DFT results

Q: What does r2SCAN+rVV10 give for ordered InAs$_{0.75}$P$_{0.25}$ (Pmm2, #25)?
A: The C11 is 109 GPa, the C12 is 28.7 GPa, the C13 is 49.8 GPa, the C22 is 109 GPa, the C23 is 49.9 GPa and the C33 is 88.2 GPa.

Q: What does r²SCAN give for Y$_3$Rh$_2$Ir (P$\bar{3}$m1, #164)?
A: The C11 is 178 GPa, the C12 is 101 GPa, the C13 is 94.8 GPa, the C33 is 182 GPa, the C44 is 34.0 GPa and the C14 is -6.8 GPa.

Task: estimate the r²SCAN result for KY(CO$_3$)$_2$ (C2/c, #15).
Answer: C44 14.6 GPa, C55 27.1 GPa, C66 68.7 GPa, C15 6.2 GPa, C25 -7.4 GPa and C35 4.9 GPa

Q: What does r²SCAN give for Th$_2$Tl (I4/mcm, #140)?
A: The C11 is 108 GPa, the C12 is 57.9 GPa, the C13 is 53.3 GPa, the C33 is 93.3 GPa, the C44 is 36.3 GPa and the C66 is 23.0 GPa.

Task: estimate the r2SCAN+U result for double perovskite La$_2$CoPtO$_6$.
Answer: C46 6.1 GPa

Task: estimate the r²SCAN result for Zr$_3$Co$_8$Pt (R3m, #160).
Answer: C11 257 GPa, C12 141 GPa, C13 124 GPa, C33 293 GPa, C44 52.7 GPa and C14 -0.7 GPa

Task: estimate the r2SCAN+U+rVV10 result for RbMoCl6 (Cm).
Answer: C44 8.9 GPa, C55 3.2 GPa, C66 8.5 GPa, C15 -2.0 GPa, C25 1.3 GPa and C35 0.2 GPa

Q: What does r²SCAN give for Pb$_2$WO$_5$ (C2/m, #12)?
A: The C44 is 7.6 GPa, the C55 is 20.5 GPa, the C66 is 13.3 GPa, the C15 is 3.1 GPa, the C25 is 4.7 GPa and the C35 is -16.0 GPa.